Simulation summary

wurtzite CdSe, Pt on the Cd site by r2SCAN+rVV10 -> net atomic charge of Pt from Bader analysis, defect charge state 0 0.12 e, net atomic charge of Pt from Bader analysis, defect charge state -1 -0.06 e